First-principles data

According to HSE06, cubic PbSr3O5 (space group No. 215) has a volumetric mass density of 5.442 g/cm^3, a mean nearest-neighbor separation of 2.279 Å, a lattice constant a of 5.516 Å and a Sr–neighbour distance averaged over the 6 closest atoms of 2.604 Å.
At the optPBE-vdW level, the trigonal CoLaPoO6(11-20) surface (space group No. 149) (5.2-Å-thick slab) (remark: doubtful: it includes the strain energy of another functional's geometry) shows a surface energy of 0.77 J/m^2.
At the PBEsol+U level, the tetragonal Er2Mg(001) surface (space group No. 139) (6.6-Å-thick slab) shows a net magnetic moment μ of 2.07 μB/atom.
According to HSEsol, orthorhombic Ga3NP2 (space group No. 44) has a calculated band gap of 1.05 eV.